Nb₂FeNiSn₂ (I-42d) by r2SCAN → one-dimensional rms displacement of Nb atoms at 0 K 0.033 Å, one-dimensional rms displacement of Fe atoms at 0 K 0.037 Å, one-dimensional rms displacement of Ni atoms at 0 K 0.038 Å, one-dimensional rms displacement of Sn atoms at 0 K 0.032 Å
Sc₂Te₅O₁₃ (P-1) by r²SCAN+rVV10 → one-dimensional rms displacement of Sc atoms at 0 K 0.043 Å, one-dimensional rms displacement of Te atoms at 0 K 0.034 Å, one-dimensional rms displacement of O atoms at 0 K 0.060 Å
Mg₂CoNb₂O₈ (C2/c) by r²SCAN+U → one-dimensional rms displacement of Mg atoms at 0 K 0.050 Å, one-dimensional rms displacement of Co atoms at 0 K 0.041 Å, one-dimensional rms displacement of Nb atoms at 0 K 0.033 Å, one-dimensional rms displacement of O atoms at 0 K 0.055 Å
BeSnSb₂ (I-42d) by r²SCAN+rVV10 → one-dimensional rms displacement of Be atoms at 0 K 0.070 Å, one-dimensional rms displacement of Sn atoms at 0 K 0.039 Å, one-dimensional rms displacement of Sb atoms at 0 K 0.039 Å
YMn₂Si₂ (I4/mmm) by r2SCAN → one-dimensional rms displacement of Y atoms at 0 K 0.036 Å, one-dimensional rms displacement of Mn atoms at 0 K 0.039 Å, one-dimensional rms displacement of Si atoms at 0 K 0.046 Å
TaPd₅Cu₂ (I4/mmm) by r2SCAN → one-dimensional rms displacement of Ta atoms at 0 K 0.031 Å, one-dimensional rms displacement of Pd atoms at 0 K 0.035 Å, one-dimensional rms displacement of Cu atoms at 0 K 0.043 Å
half-Heusler TiIrSb by r2SCAN → one-dimensional rms displacement of Ti atoms at 0 K 0.040 Å, one-dimensional rms displacement of Ir atoms at 0 K 0.028 Å, one-dimensional rms displacement of Sb atoms at 0 K 0.031 Å
Al₃BC₃ (P6₃cm) by r2SCAN → one-dimensional rms displacement of Al atoms at 0 K 0.046 Å, one-dimensional rms displacement of B atoms at 0 K 0.056 Å, one-dimensional rms displacement of C atoms at 0 K 0.052 Å
L12 VCo₃ by r2SCAN → one-dimensional rms displacement of V atoms at 0 K 0.042 Å, one-dimensional rms displacement of Co atoms at 0 K 0.039 Å
Na₅Ho₄Si₄O₁₆F (I-4) by r2SCAN → one-dimensional rms displacement of Na atoms at 0 K 0.069 Å, one-dimensional rms displacement of Ho atoms at 0 K 0.030 Å, one-dimensional rms displacement of Si atoms at 0 K 0.040 Å, one-dimensional rms displacement of O atoms at 0 K 0.057 Å, one-dimensional rms displacement of F atoms at 0 K 0.062 Å
monoclinic K₃NaCr₂O₈ by r2SCAN → one-dimensional rms displacement of K atoms at 0 K 0.065 Å, one-dimensional rms displacement of Na atoms at 0 K 0.064 Å, one-dimensional rms displacement of Cr atoms at 0 K 0.044 Å, one-dimensional rms displacement of O atoms at 0 K 0.075 Å
Sr3TbRhO6 (R-3c) by r2SCAN → one-dimensional rms displacement of Sr atoms at 0 K 0.038 Å, one-dimensional rms displacement of Tb atoms at 0 K 0.029 Å, one-dimensional rms displacement of Rh atoms at 0 K 0.030 Å, one-dimensional rms displacement of O atoms at 0 K 0.057 Å